1. Ga9In3Au2 (Immm): r²SCAN density of states at the Fermi energy 0.34 per eV per atom
2. PaHBr2 (P63/mmc): r2SCAN+rVV10 density of states at the Fermi energy 0.046 per eV per atom
3. Zn5IrTi6 (Cmmm): r²SCAN density of states at the Fermi energy 0.56 per eV per atom
4. NiLaP (P63/mmc): r²SCAN density of states at the Fermi energy 0.39 per eV per atom
5. Ag2Sr3Ge3 (Cmcm): r²SCAN density of states at the Fermi energy 0.44 per eV per atom
6. GaCu2Pt4 (P1): r²SCAN density of states at the Fermi energy 0.40 per eV per atom
7. AlZnNiHf (F-43m): r²SCAN density of states at the Fermi energy 0.34 per eV per atom
8. CaInSe2 (P4/mmm): r2SCAN+rVV10 density of states at the Fermi energy 0.28 per eV per atom